First-principles data

Within r2SCAN meta-GGA, CuPt₈Y₃ (#160) is found to have an Im ε_inter at ħω = 3 eV of 12 and an Im ε_inter at ħω = 5 eV of 6.6.
OsHg₂NaO₄ (#119) was studied in r²SCAN+rVV10 shifted to the HSE06 gap, where its n(E ⊥ c) at 589 nm equals 2.08 and its refractive index at 589 nm for light polarized along c equals 2.31.
Within r²SCAN+rVV10, BiSr₃As (#59) is found to have an n-type DOS effective mass of 0.56 m_0, a N_C (300 K) of 1.1e+19 per cm³, a ΔE to next CB of 0.06 eV, an effective mass of holes of 0.83 m_0, a m*_DOS,h of 1.3 m_0 and an effective valence band density of states (300 K) of 3.6e+19 per cm³.
PbTl₈ (#139) was studied in r2SCAN meta-GGA, where its PDOS(E_F) of thallium 6s orbitals per eV per atom of Tl equals 0.088, its PDOS(E_F) of thallium 6p orbitals per eV per atom of Tl equals 0.31, its PDOS(E_F) of lead 6s orbitals per eV per atom of Pb equals 0.052 and its PDOS(E_F) of lead 6p orbitals per eV per atom of Pb equals 0.45.
Within r2SCAN meta-GGA, Fe3Ga2Si3 (P-1) is found to have an average electron effective mass of 5.20 m_0.
SnH₄ (#15) was studied in r²SCAN + SOC, where its r2SCAN-calculated gap including spin-orbit effects equals 5.16 eV.
Within r2SCAN meta-GGA, Au7In2Ge2 (C2/m) is found to have a bulk resistivity times mean free path along the axis where the product is largest of 20.4 ×10⁻¹⁶ Ω m².
Within r²SCAN+rVV10 shifted to the HSE06 gap, AcLa₂Rb₃Se₆ (#12) is found to have a threshold energy for direct absorption of 1 per micrometer of 3.39 eV, a calculated absorption threshold measured from the band-gap energy of 0.30 eV, a threshold energy for direct absorption of 10 per micrometer of 3.51 eV, a direct-transition absorption coefficient α(589 nm) of 0.00 per μm and an ideal solar cell efficiency for a 0.5 μm thick absorber with direct absorption only of 1.6 %.
In₆AgCa (#65) was studied in r2SCAN meta-GGA, where its ω_p equals 6.15 eV, its Fermi-surface rms average of v_F equals 9.76 ×10⁵ m/s, its bulk resistivity × electron mean free path equals 13.5 ×10⁻¹⁶ Ω m², its minimum plasma frequency equals 6.02 eV, its maximum Drude plasma frequency equals 6.25 eV and its resistivity–mean free path product along the best axis equals 12.8 ×10⁻¹⁶ Ω m².
FeMoGe (#216) was studied in r2SCAN meta-GGA, where its energy above the hull (EAH) equals 70 meV/atom, its E_coh equals 4.77 eV atom⁻¹ and its ρ equals 8.58 g/cm3.
C24H22Na2O12P4 (P-1) was studied in r²SCAN+rVV10, where its elastic tensor component C44 equals 6.8 GPa, its elastic tensor component C55 equals 10.4 GPa, its elastic tensor component C66 equals 11.2 GPa, its elastic tensor component C14 equals -3.8 GPa, its elastic tensor component C15 equals -4.8 GPa and its elastic tensor component C16 equals -3.6 GPa.
Rb2Cr3As3 (Amm2) was studied in r2SCAN meta-GGA, where its nearest-neighbour bond length d(Cr–As) equals 2.50 Å and its nearest-neighbour bond length d(Rb–As) equals 3.38 Å.
Within r2SCAN meta-GGA, Zr₆C₅ (#12) is found to have a Re ε_r at 633 nm wavelength of 7.7 and an imaginary part of the dielectric function at 633 nm of 15.
Within r2SCAN meta-GGA, GaAu₃Mg (#59) is found to have a C_abs/V of a small sphere in water (400–700 nm) of 21 μm²/μm³ and a C_abs/V of a small sphere in water (700–1350 nm) of 4.2 μm²/μm³.
Within r²SCAN + SOC, NiFeTi₄ (#216) is found to have a m_orb(Fe) for M ∥ a of 0.034 Bohr magnetons.
Within r2SCAN meta-GGA, RhEuRa₂O₆ (#225) is found to have a N(E_F) with SOC of 0.31 per eV per atom.
Within r2SCAN meta-GGA, L12 Ir₃Ti (#221) is found to have an Im ε_inter at ħω = 3 eV of 40 and an Im ε_inter at ħω = 5 eV of 8.0.
Within r2SCAN meta-GGA, Ca2Ni4GeSb3 (P-4m2) is found to have a formation energy per atom of -0.55 eV atom⁻¹.
In₇AuSr₂ (#99) was studied in r2SCAN meta-GGA, where its Re ε_r at 633 nm wavelength equals -4.1 and its imaginary part of the dielectric function at 633 nm equals 26.
Ag₂TlRb₂Br₇ (#139) was studied in HSE06 hybrid DFT, where its calculated band gap with SOC equals 0.00 eV.
CsSbCl₄ (#12) was studied in r²SCAN+rVV10, where its V_zz(Cs) equals 3.63 ×10²¹ V/m², its EFG asymmetry parameter η at the Cs site equals 0.34, its magnitude of the Cs quadrupole coupling constant equals 0.301 MHz, its highest zero-field quadrupole resonance frequency of the Cs nuclei equals 0.064 MHz, its V_zz(Sb) equals -14.1 ×10²¹ V/m² and its EFG asymmetry parameter η at the Sb site equals 0.06.
Within r2SCAN meta-GGA, Mo₉Se₁₁ (#63) is found to have a Bader partial charge averaged over Mo sites of 0.82 e and a Bader partial charge averaged over Se sites of -0.67 e.
RbAlBP₂O₉H (#14) was studied in r2SCAN meta-GGA, where its energy above the hull (EAH) equals 0.0 meV/atom, its E_coh equals 5.56 eV atom⁻¹ and its ρ equals 3.07 g/cm3.
orthorhombic VBaS₃ (#36) was studied in r2SCAN meta-GGA, where its logarithmic derivative of the magnetic moment with respect to volume equals 0.26 and its bulk modulus B equals 29.2 GPa.
CaSc3Al8 (P3m1) was studied in r2SCAN meta-GGA, where its Fermi-level density of states equals 0.63 per eV per atom.
Ag₃BaAs₂ (#12) was studied in r2SCAN meta-GGA, where its formation energy per atom equals -0.48 eV atom⁻¹.
Within r2SCAN meta-GGA, Np₂Ba₂O₇ (#74) is found to have an effective valence band density of states (300 K) of 9e+19 per cm³, a splitting between the top valence band and the next same-spin band of 0.28 eV and an absolute VBM↑–VBM↓ separation of 1.94 eV.
Within r²SCAN+U, FeYb₂SbO₇ (#74) is found to have a V_zz(Fe) of 6.10 ×10²¹ V/m², an EFG asymmetry parameter η at the Fe site of 0.91, a V_zz(Sb) of 13.4 ×10²¹ V/m², an EFG asymmetry parameter η at the Sb site of 0.38, a magnitude of the Sb quadrupole coupling constant of 176 MHz and a highest zero-field quadrupole resonance frequency of the Sb nuclei of 51.4 MHz.
Within r2SCAN meta-GGA, PdPt3 (I4/mmm) is found to have an incompressibility of 241 GPa.
Within r2SCAN meta-GGA, Si2ON2 (Cmc21) is found to have a K/μ of 1.33, a longitudinal sound velocity v_L of 9.84 km s⁻¹, a v_t of 6.03 km s⁻¹, a mean sound speed of 6.65 km s⁻¹, a Debye temperature of 868 K and a theoretical minimum κ_L of 2.3 W m⁻¹ K⁻¹.
ZrCu₂TeSeS (#12) was studied in r²SCAN + SOC, where its valence-band spin splitting equals 0.00 meV, its linear-in-k valence-band spin-splitting parameter equals 0.00 eV Å, its conduction band spin-splitting energy equals 0.00 meV and its k-linear conduction-band spin-splitting coefficient equals 0.00 eV Å.
Within r2SCAN meta-GGA, SnGa₃Ni₄La₂ (#115) is found to have an average volume of lanthanum atoms by Bader partitioning of 21.4 Å3, an average volume of nickel atoms by Bader partitioning of 16.4 Å3, an average volume of gallium atoms by Bader partitioning of 17.0 Å3 and an average volume of tin atoms by Bader partitioning of 21.5 Å3.